Within HSE06 on r2SCAN geometries, a Zn atom (neighbours O at 1.95, 1.96 and 1.98 Å; nearest metal Zn at 2.64 Å; 2.03 Å from the defect) at an O vacancy holding one H (charge 0; as H on metal; the missing O was bonded to 1 In and 3 Zn; nearest metals Zn at 2.0 Å, Zn at 2.3 Å, Zn at 2.3 Å, In at 2.4 Å and Zn at 2.7 Å) in amorphous In-Zn oxide (In:Zn = 1:2) (remark: a learned potential made the glass; it may ionize in a larger cell; this form is never the stable one in HSE06) is found to have a s-projected atomic spin population (PAW sphere) of 0.053 electrons, an atomic p spin population (PAW sphere) of 0.053 electrons and a d-orbital spin population in the atom's PAW sphere of 0.011 electrons.
A Ga atom (neighbours O at 1.83, 1.90, 2.00 and 2.00 Å; nearest metal Ga at 2.83 Å; 2.13 Å from the defect) at an O vacancy (charge +1; the missing O was bonded to 3 Ga; nearest metals Ga at 1.6 Å, Ga at 2.1 Å, Ga at 2.2 Å, Ga at 3.1 Å and Zn at 3.3 Å) in amorphous GaZnO_x (Ga/Zn = 2/1) was studied in LAK on r2SCAN geometries (remark: a learned potential made the glass; this form is never the stable one in HSE06), where its s-projected atomic spin population (PAW sphere) equals 0.013 electrons, its atomic p spin population (PAW sphere) equals 0.032 electrons and its d-orbital spin population in the atom's PAW sphere equals 0.013 electrons.